Simulation summary

Crystal	Case	Functional	Remark	⁷¹Ga quadrupole coupling C_Q (eQV_zz/h) [MHz]
low-density amorphous InGaZnO4 (5.53 g/cm³)	Ga atom (bonded to 4 O; 3.94 Å from the defect) at interstitial H (charge -1; as H on metal; nearest metals Ga at 1.5 Å, Ga at 2.5 Å, Zn at 2.8 Å, Ga at 3.3 Å and Ga at 3.4 Å)	LAK on r2SCAN geometries	such values missed their lab check; a learned potential made the glass; usually not the lowest form at this charge; includes a lasting rearrangement of the glass	-19.9